Crystal & Space group & System & Method & Magnetization M [μB per atom] \\
\hline
IrCo2Cu2Al & Imm2 & 12 GPa & v2-sregTM & 0.51 \\
GdTlS2 & R-3m & - & PBEsol & 1.75 \\
Co7Ni5 & Pmm2 & - & r2SCAN & 1.34 \\
Cu2FeAlO4 & P-3m1 & biaxially strained by +2% in the (10-10) plane & r2SCAN & 0.62 \\